First-principles data

vdW-DF3-opt2 predicts that In6Te3Se2S (space group P1) has a hole effective mass (harmonic mean over directions) of 0.276 m_0.
PBEsol predicts that Co2NiGe2 (space group R3m) (+1.6% uniaxial strain parallel to [11-20]) has a DOS within ~0.2 eV of E_F of 0.514 states/eV per atom, a strain energy per atom of 1.543 meV atom⁻¹ and a uniaxial stress (tension positive) of 2.550 GPa.
PET-OMat-S (machine-learned potential) gives SrIr2In2 (space group I4/mmm) a heat of formation of -0.32 eV atom⁻¹.
r²SCAN gives SrGeNb2O8 (space group C2/m) a volume per atom of 15.0 Å^3/atom.
r²SCAN gives V2AlC MAX phase ((11-20) in-plane biaxial strain of -0.5%) (remark: without LO-TO splitting) a highest Γ-point phonon frequency of 709 cm-1.
PBEsol predicts that Cd7SeTe6 (space group R3m) has a Debye temperature from elastic constants of 162.8 K.
HISS predicts that CsKIn2Pb2 (space group P4mm) has a calculated electronic band gap of 0.00 eV.
LDA predicts that NbNiPt (space group C2/c) ((001) in-plane biaxial strain of +1.5%) has a DOS within ~0.2 eV of E_F of 0.718 states/eV per atom.
HSE06 gives Fr6Se2IBr (space group P-6m2) ((0001) in-plane biaxial strain of -1%) a calculated minimum direct band gap of 2.223 eV.
HSE06 predicts that La3YAg4Te8 (space group P1) has a heat of formation of -1.18 eV atom⁻¹.
vdW-DF3-opt1 predicts that RhPdAs (space group F-43m) has a wavenumber of the lowest-lying optical phonon at the Brillouin zone centre (negative if imaginary) of 179.7 cm-1.
r²SCAN gives Mg2Sc3TiC2Sn2 (space group Fmmm) a heat of formation of -0.64 eV atom⁻¹.
r²SCAN gives InAlN2 (space group P3m1) (6 GPa) a volume per atom of 12.5 Å^3/atom.
r²SCAN predicts that H (space group I4/mmm) has a calculated minimum direct band gap of 10.14 eV. Experimentally, H2 (solid, P63/mmc) has a band gap of 15.0 eV (solid molecular hydrogen).
LDA predicts that Hf3TaP4 (space group P3m1) has a heat of formation of -1.24 eV atom⁻¹.
HSE06 gives LaCoIrGe2 (space group I-4m2) a calculated electronic band gap of 0.00 eV.